First-principles data

Task: estimate the r²SCAN result for CaAu2Al2 in I4/mmm.
Answer: permittivity at 633 nm (ε1) -14 and permittivity at 633 nm (ε2) 12